Computed values

HSE06 run on MnSrF5 (C2/c), point defect S_F (site 1 of 3), 1 out of 20 (remark: not the ground state) finished: calculated widest gap near the Fermi level = 2.006 eV, calculated gap between filled and empty levels = 2.006 eV, net spin moment of the cell = 15 μB, largest spin moment on one atom = 3.441 μB
SevenNet-0 (machine-learned potential) run on Al4Sc3YO12 (Pm) finished: transverse speed of sound in a polycrystal = 4.858 km/s, elastic Debye temperature = 752.8 K
SevenNet-0 (machine-learned potential) run on Hg6BeTe7 (R3), neutral point defect Be_i, 28-atom supercell, referenced to the pure elements finished: formation energy = 0.42 eV
HSE06 run on Zn3WZr4 (P4/mmm) finished: density of states within about 0.4 eV of the Fermi level = 0.548 states/eV per atom